First-principles data

formula; symmetry; system; theory; remark; result
Y₆Zn₃AlGa₂; Immm; uniaxial strain ε = +3.6% along [001]; PET-OMat-S (machine-learned potential); without LO-TO splitting; maximum zone-center phonon frequency (no LO-TO splitting) 254 cm-1
Cd₄Zn₂Se₅Te; P3m1; under 1 GPa pressure; r²SCAN; -; volume change -1.841 %
CaZnGa3; I-4m2; -; vdW-DF3-opt1; doubtful: it includes the strain energy of another functional's geometry; formation energy from the elements -0.4 eV per atom
Pb₅S₄Se; I4/mmm; -; r²SCAN; -; hole conductivity effective mass (directional harmonic mean) 0.151 mₑ
MgZn₂O₃; I4̄m2; -; rigid-ion Morse (force field); -; volume 12 Å³ per atom
SrCuNiP₂; I4̄m2; -; HSE12s+SOC; -; volume 16 Å³ per atom
CuAlSeTe; I212121; -; DFT-LDA; -; volume 24 Å³ per atom
AgZnGaS₃; Cm; -; HSE; -; calculated lowest direct bandgap 1.931 eV
LiCuGa₂Se₂S₂; C2; +1.2% (010) biaxial strain; PET-OMat-S+D3(BJ) (machine-learned potential); without LO-TO splitting; maximum zone-center phonon frequency (no LO-TO splitting) 422 cm-1
Na2NiO2; R-3m; -; r²SCAN; -; total magnetic moment per atom 0.3 μB per atom
stannite Cu₂CdSnS₄; I4̄2m; -; HSE; -; volume 22 Å³ per atom
In₃AlS₆; Cm; under 4 GPa pressure; r²SCAN; -; calculated lowest direct bandgap 1.209 eV
RbPdH3; P63/mmc; -; DFT-LDA; -; density of states within about 0.2 eV of the Fermi energy 0.103 states/eV per atom
AuZn₂Ga; R3m; -; r2SCAN+SOC; -; formation energy from the elements -0.1 eV per atom
InGaB2N4; Amm2; -; PET-MAD-S 1.6 (machine-learned potential); -; volume 9 Å³ per atom
D019 MoCo₃; -; -; MACE-MPA-0 (machine-learned potential); -; min. optical phonon freq. at Γ (imag. as negative) 131.2 cm-1
Cs₂InCl₅; I4mm; -; HLE16; doubtful; hole conductivity effective mass (directional harmonic mean) 4.817 mₑ
MgGa₂HfO₆; R3; uniaxial strain ε = -2.4% along [112̄0]; r²SCAN; -; "min. optical phonon freq. at Γ (imag. as negative) 141.9 cm-1; relative permittivity ε_r (electronic contribution, averaged over directions) 3.924; orientationally averaged refractive index in the long-wavelength limit 1.981"
ZrCu2Ni2Ga; Imm2; -; r²SCAN; doubtful: the cell and its end members may not have kept one structure; enthalpy of mixing ΔH_mix from the F4̄3m end members ZrNi₄Ga and ZrCu₄Ga -19.97 meV/atom
LiC2HO2; P-1; +3% uniaxial strain along [100]; r²SCAN; -; "d_max from Li to its first coordination shell 2.005 Å; mean strain normal to the load axis -0.673 %"
Ba₂O₅I; C2; -; RPA@r2SCAN; -; formation energy from the elements -1.8 eV per atom
VTaO₅; C2/c; -; GGA-PBEsol; -; calculated energy gap 2.3 eV
CaSnO₂S; P4mm; -; DD-PBE0; -; calculated lowest direct bandgap 2.046 eV
Rb3K3Hg3Te2Se; Imm2; at 4 GPa; GGA-PBEsol; without LO-TO splitting; maximum zone-center phonon frequency (no LO-TO splitting) 152 cm-1